Task: estimate the DFT-PBE result for hexagonal silicon carbide [No. 187].
Answer: D(E) averaged from about 0.2 eV below to about 0.2 eV above EF 0.286 states/eV per atom, mean Fermi speed 10.77 10⁵ m/s and energy relative to the P3m1 phase 1297 meV atom⁻¹